Computed values

Crystal	Space group	Theory	Result
ScCuIn5	P4/mmm	r2SCAN	plasma frequency 5.45 eV; rms electron group velocity at E_F 8.03 ×10⁵ m/s; ρ·λ 14.3 ×10⁻¹⁶ Ω m²; minimum unscreened plasma frequency 5.26 eV; ω_p,max 5.54 eV; best-axis ρλ 14.2 ×10⁻¹⁶ Ω m²
rhombohedral Sr3Pt7Si2	R-3m	r2SCAN	plasma frequency 4.47 eV; rms electron group velocity at E_F 6.84 ×10⁵ m/s; ρ·λ 17.7 ×10⁻¹⁶ Ω m²; minimum unscreened plasma frequency 3.37 eV; ω_p,max 6.11 eV; best-axis ρλ 10.1 ×10⁻¹⁶ Ω m²
tetragonal NaAlSi	P4/nmm	r2SCAN	plasma frequency 1.62 eV; rms electron group velocity at E_F 3.86 ×10⁵ m/s; ρ·λ 84.9 ×10⁻¹⁶ Ω m²; minimum unscreened plasma frequency 0.30 eV; ω_p,max 1.97 eV; best-axis ρλ 58.3 ×10⁻¹⁶ Ω m²
tetragonal YRu2IrB	P4/mmm	r2SCAN	plasma frequency 4.67 eV; rms electron group velocity at E_F 4.75 ×10⁵ m/s; ρ·λ 11.8 ×10⁻¹⁶ Ω m²; minimum unscreened plasma frequency 3.92 eV; ω_p,max 5.01 eV; best-axis ρλ 10.1 ×10⁻¹⁶ Ω m²
monoclinic NbPd4Ge	C2/c	r2SCAN	plasma frequency 2.88 eV; rms electron group velocity at E_F 2.98 ×10⁵ m/s; ρ·λ 19.4 ×10⁻¹⁶ Ω m²; minimum unscreened plasma frequency 2.29 eV; ω_p,max 3.28 eV; best-axis ρλ 14.9 ×10⁻¹⁶ Ω m²
tetragonal TiPdPt2	P4/mmm	r2SCAN	plasma frequency 2.64 eV; rms electron group velocity at E_F 4.32 ×10⁵ m/s; ρ·λ 37.8 ×10⁻¹⁶ Ω m²; minimum unscreened plasma frequency 2.52 eV; ω_p,max 2.70 eV; best-axis ρλ 37.2 ×10⁻¹⁶ Ω m²
Sc4Zr2Sn3C3	C2/c	r2SCAN	plasma frequency 3.28 eV; rms electron group velocity at E_F 5.03 ×10⁵ m/s; ρ·λ 25.8 ×10⁻¹⁶ Ω m²; minimum unscreened plasma frequency 1.53 eV; ω_p,max 3.89 eV; best-axis ρλ 18.8 ×10⁻¹⁶ Ω m²
cubic Ti6PtSn	Pm-3	r2SCAN	plasma frequency 2.43 eV; rms electron group velocity at E_F 1.89 ×10⁵ m/s; ρ·λ 17.3 ×10⁻¹⁶ Ω m²; spin polarization of the current 1 %
orthorhombic Ba2Pt4Zn5	Fmmm	r2SCAN	plasma frequency 3.03 eV; rms electron group velocity at E_F 5.23 ×10⁵ m/s; ρ·λ 32.3 ×10⁻¹⁶ Ω m²; minimum unscreened plasma frequency 2.09 eV; ω_p,max 4.22 eV; best-axis ρλ 18.5 ×10⁻¹⁶ Ω m²
monoclinic Co2Pt	C2/m	r2SCAN	plasma frequency 5.55 eV; rms electron group velocity at E_F 4.22 ×10⁵ m/s; ρ·λ 9.28 ×10⁻¹⁶ Ω m²; minimum unscreened plasma frequency 5.10 eV; ω_p,max 5.96 eV; best-axis ρλ 7.10 ×10⁻¹⁶ Ω m²
LaIrAl4Si2	P4/mmm	r2SCAN	plasma frequency 3.50 eV; rms electron group velocity at E_F 5.62 ×10⁵ m/s; ρ·λ 24.7 ×10⁻¹⁶ Ω m²; minimum unscreened plasma frequency 3.02 eV; ω_p,max 3.71 eV; best-axis ρλ 22.7 ×10⁻¹⁶ Ω m²
Ca2Pd2As	Immm	r2SCAN	plasma frequency 3.69 eV; rms electron group velocity at E_F 6.98 ×10⁵ m/s; ρ·λ 27.0 ×10⁻¹⁶ Ω m²; minimum unscreened plasma frequency 0.41 eV; ω_p,max 6.01 eV; best-axis ρλ 10.8 ×10⁻¹⁶ Ω m²
orthorhombic BaZnIn2Ge	Imm2	r2SCAN	plasma frequency 3.39 eV; rms electron group velocity at E_F 6.75 ×10⁵ m/s; ρ·λ 31.2 ×10⁻¹⁶ Ω m²; minimum unscreened plasma frequency 2.71 eV; ω_p,max 4.03 eV; best-axis ρλ 23.3 ×10⁻¹⁶ Ω m²
La2CoCu3	Pmm2	r2SCAN	plasma frequency 2.91 eV; rms electron group velocity at E_F 3.20 ×10⁵ m/s; ρ·λ 20.5 ×10⁻¹⁶ Ω m²; minimum unscreened plasma frequency 2.40 eV; ω_p,max 3.48 eV; best-axis ρλ 15.7 ×10⁻¹⁶ Ω m²
tetragonal Y2HfRh5B2	P4/mbm	r2SCAN	plasma frequency 3.49 eV; rms electron group velocity at E_F 5.50 ×10⁵ m/s; ρ·λ 23.0 ×10⁻¹⁶ Ω m²; minimum unscreened plasma frequency 1.96 eV; ω_p,max 5.37 eV; best-axis ρλ 10.0 ×10⁻¹⁶ Ω m²
orthorhombic BaPt2Sn	Pnma	r2SCAN	plasma frequency 3.01 eV; rms electron group velocity at E_F 3.99 ×10⁵ m/s; ρ·λ 24.0 ×10⁻¹⁶ Ω m²; minimum unscreened plasma frequency 2.31 eV; ω_p,max 3.96 eV; best-axis ρλ 13.5 ×10⁻¹⁶ Ω m²
monoclinic Fe2PdPt6	C2/m	r2SCAN	plasma frequency 3.95 eV; rms electron group velocity at E_F 3.53 ×10⁵ m/s; ρ·λ 13.8 ×10⁻¹⁶ Ω m²; minimum unscreened plasma frequency 3.70 eV; ω_p,max 4.27 eV; best-axis ρλ 12.6 ×10⁻¹⁶ Ω m²
monoclinic Ca2PtCu	P2_1/m	r2SCAN	plasma frequency 3.84 eV; rms electron group velocity at E_F 6.22 ×10⁵ m/s; ρ·λ 22.3 ×10⁻¹⁶ Ω m²; minimum unscreened plasma frequency 2.90 eV; ω_p,max 4.60 eV; best-axis ρλ 15.7 ×10⁻¹⁶ Ω m²
Mn6FePt	P4/mmm	r2SCAN	plasma frequency 3.69 eV; rms electron group velocity at E_F 3.63 ×10⁵ m/s; ρ·λ 15.3 ×10⁻¹⁶ Ω m²; minimum unscreened plasma frequency 3.55 eV; ω_p,max 3.75 eV; best-axis ρλ 14.3 ×10⁻¹⁶ Ω m²
orthorhombic Fe2Se	Cmcm	r2SCAN+rVV10	plasma frequency 3.18 eV; rms electron group velocity at E_F 3.72 ×10⁵ m/s; ρ·λ 19.8 ×10⁻¹⁶ Ω m²; minimum unscreened plasma frequency 0.43 eV; ω_p,max 3.94 eV; best-axis ρλ 12.4 ×10⁻¹⁶ Ω m²
orthorhombic ordered CaGa0.5Al0.5	Cmcm	r2SCAN	plasma frequency 3.96 eV; rms electron group velocity at E_F 5.33 ×10⁵ m/s; ρ·λ 17.8 ×10⁻¹⁶ Ω m²; minimum unscreened plasma frequency 3.09 eV; ω_p,max 4.40 eV; best-axis ρλ 14.4 ×10⁻¹⁶ Ω m²
tetragonal SrZn2Ge2	I4/mmm	r2SCAN	plasma frequency 3.50 eV; rms electron group velocity at E_F 7.55 ×10⁵ m/s; ρ·λ 32.5 ×10⁻¹⁶ Ω m²; minimum unscreened plasma frequency 2.87 eV; ω_p,max 3.77 eV; best-axis ρλ 29.5 ×10⁻¹⁶ Ω m²
tetragonal Sc3AgIn2	P4/mmm	r2SCAN	plasma frequency 2.86 eV; rms electron group velocity at E_F 3.69 ×10⁵ m/s; ρ·λ 24.7 ×10⁻¹⁶ Ω m²; minimum unscreened plasma frequency 2.07 eV; ω_p,max 3.18 eV; best-axis ρλ 20.5 ×10⁻¹⁶ Ω m²
orthorhombic VNiPd	Pmmm	r2SCAN	plasma frequency 2.46 eV; rms electron group velocity at E_F 2.06 ×10⁵ m/s; ρ·λ 19.0 ×10⁻¹⁶ Ω m²; minimum unscreened plasma frequency 1.71 eV; ω_p,max 2.97 eV; best-axis ρλ 14.4 ×10⁻¹⁶ Ω m²